[GFN1-xTB (tight binding)] 3C-silicon carbide, biaxially strained by +1.5% in the (110) plane: hole mass (harmonic mean over directions) = 0.740 m_e, energy relative to the unstrained cell = 7.181 meV/atom, mean in-plane stress, positive in tension = 6.667 GPa [experiment: unstrained SiC (3C, F-43m): hole mass 0.45 m_e]
[PBEsol] KCdP (P4/nmm): elastic constant C33 = 48.35 GPa, elastic constant C44 = 14.91 GPa, Poisson's ratio (Hill average) = 0.254, longitudinal speed of sound in a polycrystal = 3.834 km/s, transverse speed of sound in a polycrystal = 2.203 km/s, elastic Debye temperature = 249.0 K